Calculated properties

| crystal | symmetry | case | measured | method | ionization energy [eV] |
|---|---|---|---|---|---|
| orthorhombic NaSnBr3 | Cmc2_1 | 2D form, 1L nanosheet | - | HSE06 hybrid DFT | 6.80 |
| MgTe | - | (010)-oriented film, thickness ≈ 14 Å, S substituted for the outermost Te | - | r2SCAN meta-GGA | 5.65 |
| Rb2SrSnTe4 | I-42m | (001) surface, 15.9 Å film | - | r2SCAN meta-GGA | 5.41 |
| LiC2HO2 | P-1 | (010) surface, 14.1 Å film | - | HSE06@PBE | 7.25 |
| orthorhombic RbSb | P2_12_12_1 | (001) surface plane, 19.1 Å slab | - | r2SCAN+rVV10 | 2.27 |
| MgVO3 | Cmcm | (010) surface, 10.1 Å film | - | DFT (PBEsol) | 4.45 |
| rhombohedral BaSrNCl | R3m | (11-20) surface plane, 15.7 Å slab | - | optB88-vdW | 2.80 |
| SnO2 | Fd-3m | (001) surface, 6.7 Å film | SnO2 (P42/mnm): ionisation energy 7.9 eV (valence band maximum relative to vacuum) | DFT (PBEsol) | 6.38 |